| Formula | Space group | System | Method | Remark | Result |
|---|---|---|---|---|---|
| Pu2Zr2O7 | Fd-3m | - | HSE | - | calculated direct band gap 2.47 eV |
| SnCuNb2 | P4/mmm, #123 | - | r²SCAN | - | plasma energy 5.24 eV; RMS Fermi velocity 6.61 ×10⁵ m/s; ρ0λ product 13.0 ×10⁻¹⁶ Ω m²; minimum plasma energy ħω_p 4.83 eV; max. plasma freq. 5.44 eV; figure of merit ρλ along the optimal transport axis 12.9 ×10⁻¹⁶ Ω m² |
| NiMgCa6 | R-3m, #166 | - | r²SCAN | - | real dielectric function ε1(633 nm) -9.0; optical dielectric constant (imaginary part, 633 nm) 4.7 |
| TiLiF5 | C2/c, #15 | - | r²SCAN | - | atomic volume 13 A^3/atom |
| AuCo2MnN | P4/mmm, #123 | - | r²SCAN | - | first-neighbor distance r(Co–N) 1.92 Å; first-neighbor distance r(Mn–N) 1.98 Å; first-neighbor distance r(Mn–Au) 2.71 Å |
| Ag2MgBa | Pmmn, #59 | - | r²SCAN | - | imaginary part of the dielectric constant due to interband transitions at 3 eV 4.4; imaginary part of the dielectric constant due to interband transitions at 5 eV 3.1 |
| ZnSn3P4O14 | P21/c, #14 | - | r²SCAN | - | CBM effective mass 2.40 m₀ |
| Sn2ZrSc3N2 | P3m1, #156 | 119Sn Mössbauer effect | r²SCAN | - | site-averaged isomer shift δIS (CaSnO3 or SnO2 reference) 2.11 mm/s |
| C12H9BrN2O2S | P-1, #2 | - | r²SCAN+rVV10 | - | me* at 2° from c 1.6 m₀; electron effective mass at 13° from [110] 16 m₀ |
| C16H8S4Se4 | P-1 | - | r²SCAN+rVV10 | - | n(S 3p) per atom summed over filled states 3.9; centre of gravity of the occupied S 3p states with respect to the top of the valence band -4.12 eV |
| Mn3Co4Al | I4/mmm | - | r²SCAN | - | modulus of elasticity in shear 126 GPa; modulus of elasticity in tension 313 GPa; Poisson's coefficient ν 0.24; theoretical density 7.79 g/cm3; bulk modulus 202 GPa; A^U 0.57 |
| PtTe2Br | C2/m, #12 | - | r²SCAN+rVV10 | - | average Bader volume of Pt 21.3 Å^3; average Bader volume of Te 25.5 Å^3; average Bader volume of Br 32.1 Å^3 |
| OsBiBa2O6 | R-3, #148 | - | r²SCAN | - | density-of-states mass of conduction electrons 1.0 m₀; effective density of states at the conduction band edge at 300 K 2.6e+19 cm⁻³; ΔE to next CB (same spin) 0.04 eV; mh 2.1 m₀; density of states effective mass of holes 3.4 m₀; effective DOS Nv (T = 300 K) 1.6e+20 cm⁻³ |
| AlTe | P-3m1, #164 | - | r²SCAN+rVV10 | - | atomic volume 31 A^3/atom |
| IrRh2Ca8 | Cm, #8 | - | r²SCAN | - | Ca 3d PDOS at EF (states/eV/Ca atom) 0.33; Rh 4d PDOS at EF (states/eV/Rh atom) 0.19; Ir 5d PDOS at EF (states/eV/Ir atom) 0.21 |
| Ca5PdPt2 | I4/mcm | - | r²SCAN | metallic, and in good metals electrons carry most of the heat | K/μ 2.42; longitudinal acoustic velocity 3.58 km/s; transverse acoustic velocity 1.85 km/s; Debye-averaged speed of sound 2.07 km/s; ΘD 209 K; κL,min 0.46 W/(m·K) |